formula & space group & system & functional & remark & result \\
\hline
Si (elemental silicon) & - & Au$_{Si}$-Sn$_{Si}$, charge +1, spin 1, about C3v symmetry, nucleus: Si with 4 Si at 2.35 to 2.36 Å, 5.94 Å from the atom with the most spin, mean of 6 alike & PBEsol on HSE06 geometries & the ground state is unsure & net unpaired spin inside the atomic Voronoi polyhedron 0.030 electrons \\
diamond-cubic Ge & Fd-3m & interstitial Fe, at the measured lattice, charge +1, spin 3/2, about C3v symmetry, nucleus: Ge with 4 Ge at 2.43 to 2.49 Å and 1 Fe at 2.57 Å, 2.57 Å from the atom with the most spin & DD-PBE0 on HSE06 geometries & - & net unpaired spin inside the atomic Voronoi polyhedron 0.007 electrons \\
GaP (gallium monophosphide) & - & Sn$_{P}$, charge +1, spin 1, about C3v symmetry, nucleus: P with 4 Ga at 2.35 to 2.36 Å, 7.72 Å from the atom with the most spin, mean of 6 alike & r2SCAN on HSE06 geometries & the ground state is unsure & net unpaired spin inside the atomic Voronoi polyhedron 0.024 electrons \\
baddeleyite-type hafnium(IV) oxide & - & La$_{Hf}$-Cu$_{i}$, charge -1, spin 1/2, about C1 symmetry, nucleus: Hf with 7 O at 2.10 to 2.26 Å and 1 Cu at 2.69 Å, 2.69 Å from the atom with the most spin & HSE06 & this charge is never the stable one & net unpaired spin inside the atomic Voronoi polyhedron 0.107 electrons; N$_{s}$↑ − N$_{s}$↓ in the atom's PAW sphere 0.001 electrons; p-orbital spin population in the atom's PAW sphere 0.002 electrons; atomic d spin population ρ$_{d}$ (PAW sphere) 0.091 electrons \\
monoclinic ZrO2 & P21/c & N on O's site next to Si on Zr's site, charge 0, spin 1/2, on the O site with 4 Zr at a mean 2.21 Å, about C1 symmetry, nucleus: Si with 3 O at 1.65 to 1.70 Å and 1 N at 1.77 Å, part of the defect, 1.77 Å from the atom with the most spin & r2SCAN on HSE06 geometries & this charge is never the stable one & net unpaired spin inside the atomic Voronoi polyhedron -0.005 electrons \\
wurtzite GaN & P63mc & interstitial Mo, charge +3, spin 3/2, about Cs symmetry, nucleus: Mo with 6 N at 2.04 to 2.45 Å and 5 Ga at 2.44 to 2.69 Å, part of the defect and with the most spin & DD-PBE0 on HSE06 geometries & - & net unpaired spin inside the atomic Voronoi polyhedron 2.082 electrons \\
hexagonal lanthanum sesquioxide & P$\bar{3}$m1 & Ge$_{La}$-Ge$_{La}$, charge -1, spin 1/2, about C1 symmetry, nucleus: La with 7 O at 2.30 to 2.93 Å, 3.82 Å from the atom with the most spin & DD-PBE0 on HSE06 geometries & this charge is never the stable one & net unpaired spin inside the atomic Voronoi polyhedron 0.007 electrons \\
InP (indium monophosphide) & - & Ga$_{P}$, charge +3, spin 1/2, about Cs symmetry, nucleus: Ga with 1 P at 2.67 Å and 3 In at 2.78 to 3.02 Å, part of the defect and with the most spin & HSE06 & this charge is never the stable one & net unpaired spin inside the atomic Voronoi polyhedron 0.284 electrons; N$_{s}$↑ − N$_{s}$↓ in the atom's PAW sphere -0.012 electrons; p-orbital spin population in the atom's PAW sphere 0.205 electrons; atomic d spin population ρ$_{d}$ (PAW sphere) 0.009 electrons \\
4H-carborundum & - & Pt$_{Si}$, 4H polytype, charge -1, spin 3/2, on the hexagonal site of Si, about C3v symmetry, nucleus: C with 3 Si at 1.84 Å and 1 Pt at 2.07 Å, 2.07 Å from the atom with the most spin, mean of 3 alike & r2SCAN on HSE06 geometries & - & net unpaired spin inside the atomic Voronoi polyhedron 0.283 electrons \\
cubic yttrium sesquioxide & Ia$\bar{3}$ & Ca$_{Y}$-Zr$_{Y}$, charge -1, spin 1/2, on the Y site with 6 O at a mean 2.28 Å and the Y site with 6 O at a mean 2.28 Å, about C1 symmetry, nucleus: Y with 6 O at 2.24 to 2.39 Å, 3.8 Å from the atom with the most spin & DD-PBE0 on HSE06 geometries & - & net unpaired spin inside the atomic Voronoi polyhedron 0.124 electrons \\
β-trisilicon tetranitride & P6$_{3}$/m & Ge$_{Si}$-Mg$_{Si}$, charge -1, spin 1/2, about Cs symmetry, nucleus: Si with 4 N at 1.72 to 1.74 Å, 3.41 Å from the atom with the most spin, mean of 2 alike & r2SCAN on HSE06 geometries & - & net unpaired spin inside the atomic Voronoi polyhedron 0.000 electrons \\
α-quartz silicon(IV) oxide & P3$_{2}$21 & Zr$_{Si}$-O$_{i}$, charge +1, spin 1/2, about C1 symmetry, nucleus: Si with 4 O at 1.60 to 1.64 Å, 3.52 Å from the atom with the most spin & HSE06 & - & net unpaired spin inside the atomic Voronoi polyhedron 0.000 electrons \\
rutile titanium(IV) oxide & P4$_{2}$/mnm & Mg$_{Ti}$-V$_{O}$, charge -1, spin 1/2, about C1 symmetry, nucleus: Ti with 6 O at 1.97 to 2.05 Å, with the most spin & PBEsol on HSE06 geometries & - & net unpaired spin inside the atomic Voronoi polyhedron 0.385 electrons \\
β-gallium sesquioxide & C2/m & Si$_{Ga}$-Zn$_{Ga}$, charge +1, spin 1/2, on the Ga site with 4 O at a mean 1.84 Å and the Ga site with 4 O at a mean 1.84 Å, about C1 symmetry, nucleus: Ga with 4 O at 1.82 to 1.87 Å, 3.26 Å from the atom with the most spin & r2SCAN on HSE06 geometries & - & net unpaired spin inside the atomic Voronoi polyhedron -0.002 electrons \\
ZrSiO4 & I41/amd & F on O's site next to a vacancy of Si, charge 0, spin 1/2, about Cs symmetry, nucleus: Si with 4 O at 1.62 to 1.64 Å, 3.38 Å from the atom with the most spin & PBEsol on HSE06 geometries & - & net unpaired spin inside the atomic Voronoi polyhedron 0.000 electrons \\
wurtzite AlN & P63mc & Zr on Al's site next to interstitial H, charge -1, spin 1/2, about Cs symmetry, nucleus: Al with 4 N at 1.81 to 1.90 Å, 3.23 Å from the atom with the most spin, mean of 2 alike & PBEsol on HSE06 geometries & - & net unpaired spin inside the atomic Voronoi polyhedron 0.014 electrons \\
sinoite (disilicon dinitride oxide) & - & N$_{O}$-N$_{O}$, charge -1, spin 1/2, about Cs symmetry, nucleus: Si with 1 O at 1.62 Å and 3 N at 1.72 to 1.73 Å, 3.14 Å from the atom with the most spin, mean of 2 alike & r2SCAN on HSE06 geometries & this charge is never the stable one & net unpaired spin inside the atomic Voronoi polyhedron 0.000 electrons \\
GaAs (gallium monoarsenide) & - & Ga$_{As}$-V$_{As}$, charge 0, spin 1/2, about C1 symmetry, nucleus: As with 4 Ga at 2.45 to 2.47 Å, 4.21 Å from the atom with the most spin & DD-PBE0 on HSE06 geometries & - & net unpaired spin inside the atomic Voronoi polyhedron 0.024 electrons \\
zircon-type hafnium(IV) silicate & - & Mn$_{Hf}$, charge -2, spin 5/2, about D2d symmetry, nucleus: Si with 4 O at 1.60 to 1.64 Å, 3.61 Å from the atom with the most spin, mean of 4 alike & DD-PBE0 on HSE06 geometries & - & net unpaired spin inside the atomic Voronoi polyhedron 0.004 electrons \\
HfZrO4 & Pc & Pt on Hf's site, polar orthorhombic phase, Hf and Zr in alternate (001) planes, charge +1, spin 1/2, about C1 symmetry, nucleus: Pt with 6 O at 1.92 to 2.06 Å, part of the defect, 1.92 Å from the atom with the most spin & PBEsol on HSE06 geometries & - & net unpaired spin inside the atomic Voronoi polyhedron 0.328 electrons \\
bixbyite diindium trioxide & - & C$_{O}$-Ti$_{In}$, charge +2, spin 1/2, on the In site with 6 O at a mean 2.19 Å, about C1 symmetry, nucleus: Ti with 5 O at 1.97 to 2.07 Å and 1 C at 1.99 Å, part of the defect, 1.99 Å from the atom with the most spin & DD-PBE0 on HSE06 geometries & - & net unpaired spin inside the atomic Voronoi polyhedron 0.010 electrons \\
rutile tin(IV) oxide & P4$_{2}$/mnm & Al$_{Sn}$-Ta$_{Sn}$, charge +1, spin 1/2, about Cs symmetry, nucleus: Ta with 6 O at 1.92 to 2.06 Å, part of the defect, 4.7 Å from the atom with the most spin & PBEsol on HSE06 geometries & - & net unpaired spin inside the atomic Voronoi polyhedron -0.001 electrons \\
BN & F-43m & Si on B's site next to a vacancy of B, charge -1, spin 1/2, about Cs symmetry, nucleus: Si with 4 N at 1.62 to 1.74 Å, part of the defect, 3.97 Å from the atom with the most spin & DD-PBE0 on HSE06 geometries & - & net unpaired spin inside the atomic Voronoi polyhedron 0.004 electrons \\
tetragonal strontium titanium trioxide & - & Mn$_{Ti}$, charge 0, spin 3/2, about C1 symmetry, nucleus: Ti with 6 O at 1.87 to 2.04 Å, 3.87 Å from the atom with the most spin, mean of 3 alike & HSE06 & some of the distortion may be the host's own; its structure isn't quite that of the measured centre & net unpaired spin inside the atomic Voronoi polyhedron 0.000 electrons; N$_{s}$↑ − N$_{s}$↓ in the atom's PAW sphere -0.001 electrons; p-orbital spin population in the atom's PAW sphere -0.001 electrons \\